1. Sr₂TeS (P4/mmm): r2SCAN+rVV10 formation energy -2.2 eV per atom
2. TlBiTe₂ (R3̄m): r2SCAN+rVV10 formation energy -0.3 eV per atom
3. Hf₃Zr₂Ni₂ (C2/c): DFT-r2SCAN formation energy -0.2 eV per atom
4. Cu3SbSe4 (I-42m): r2SCAN+rVV10 formation energy -0.2 eV per atom; vs observed: formation enthalpy -178.6 kJ/mol (298 K, EMF)
5. Ca₇TiN₆ (Ibam): DFT-r2SCAN formation energy -1.2 eV per atom
6. BaErAuTe₃ (Cmcm): r2SCAN+rVV10 formation energy -1.4 eV per atom
7. Hf₄N₅ (I4/m): DFT-r2SCAN formation energy -1.9 eV per atom
8. ZrMn6Ge6 (P6/mmm): DFT-r2SCAN formation energy -0.3 eV per atom
9. La₂N (R3̄m): DFT-PBEsol formation energy -0.9 eV per atom
10. Sr₃Pt₂Zn (Pnma): DFT-r2SCAN formation energy -0.7 eV per atom
11. zincblende HgSe: HSEsol formation energy -0.3 eV per atom; vs observed: formation enthalpy -10.35 kcal/mol (298 K)
12. Mn₃Al (I4/mmm): DFT-r2SCAN formation energy -0.2 eV per atom